[r2SCAN meta-GGA] Y-doped monoclinic ZrO2 (P21/c) with Y on 6.25% of cation sites and charge-compensating vacancies on 1.56% of O sites, clamped to the polar phase's (001) plane at -3% biaxial strain, in its own lowest orientation, one quasi-random Zr30Y2O63 cell (remark: not checked against measurements): minimum pseudocubic lattice parameter = 4.935 Å, intermediate edge length of the pseudocubic cell = 5.137 Å, maximum pseudocubic lattice parameter = 5.492 Å
[r2SCAN+rVV10] antipolar Pbca phase of Hf0.5Zr0.5O2 with 6.25% of the cations replaced by Y, another 6.25% by Sc and 3.12% of the O atoms removed for charge compensation, stress-free, one quasi-random Hf14Zr14Y2Sc2O62 cell (remark: not checked against measurements): minimum pseudocubic lattice parameter = 5.053 Å, intermediate edge length of the pseudocubic cell = 5.095 Å, maximum pseudocubic lattice parameter = 5.224 Å
[DFT-LDA] monoclinic (P21/c) Hf0.5Zr0.5O2 with Al on 6.25% of the cation sites and compensating vacancies on 1.56% of the O sites, clamped to the polar phase's (001) plane at -1% biaxial strain, in its own lowest orientation, one quasi-random Hf15Zr15Al2O63 cell (remark: not checked against measurements): minimum pseudocubic lattice parameter = 4.928 Å, intermediate edge length of the pseudocubic cell = 5.127 Å, maximum pseudocubic lattice parameter = 5.251 Å
[r2SCAN+rVV10] tetragonal (P42/nmc) ZrO2 with Y on 12.5% of the cation sites and compensating vacancies on 3.12% of the O sites, with the dopants clustered on neighbouring sites, stress-free, Zr28Y4O62 cell: minimum pseudocubic lattice parameter = 5.118 Å, intermediate edge length of the pseudocubic cell = 5.120 Å, maximum pseudocubic lattice parameter = 5.170 Å